DFT results

Within r2SCAN+rVV10, the reaction Se-Se + H2S → Se-SH + H-Se of one molecule with one Se-Se bond in a-GeSe2 (at one 2.36 Å bond picked as typical, with the attacked Se bonded to 1 Se and 1 Ge, and the leaving Se to 1 Ge and 1 Se at an angle of 98° to the bond, in the product) (remark: a learned potential made the glass) is found to have a distance from the attacked Se to the leaving Se of 3.63 Å, a distance from the attacked Se to the molecule's S of 2.20 Å, a distance from the molecule's S to the transferred H of 3.27 Å and a distance from the leaving Se to the transferred H of 1.47 Å. Within r2SCAN+rVV10, the reaction Se-Se + HCl → Se-Cl + H-Se of one molecule with one Se-Se bond in a-As2Se3 (at one 2.35 Å bond picked as typical, with the attacked Se bonded to 1 Se and 1 As, and the leaving Se to 1 Se and 1 As at an angle of 103° to the bond, at the transition state) (remark: a learned potential made the glass; other bonds change too) is found to have a distance from the attacked Se to the leaving Se of 3.45 Å, a distance from the attacked Se to the molecule's Cl of 2.80 Å, a distance from the molecule's Cl to the transferred H of 2.54 Å and a distance from the leaving Se to the transferred H of 1.48 Å.